antipolar orthorhombic (Pbca) HfO2 with Y on 6.25% of the cation sites and Nb on 6.25% of the cation sites, clamped to the polar phase's (001) plane at 0% biaxial strain, in its own lowest orientation, one quasi-random Hf28Y2Nb2O64 cell / r²SCAN+rVV10 / mean Bader charge on Y atoms 2.25 e / mean Bader charge on Hf atoms 2.73 e / mean Bader charge on Nb atoms 2.89 e / mean Bader charge on O atoms -1.35 e
polar orthorhombic (Pca21) Hf0.5Zr0.5O2 with Y on 3.12% of the cation sites and P on 3.12% of the cation sites, stress-free, one quasi-random Hf15Zr15YPO64 cell / r²SCAN+rVV10 / mean Bader charge on Y atoms 2.25 e / mean Bader charge on Hf atoms 2.73 e / mean Bader charge on Zr atoms 2.69 e / mean Bader charge on P atoms 3.83 e / mean Bader charge on O atoms -1.37 e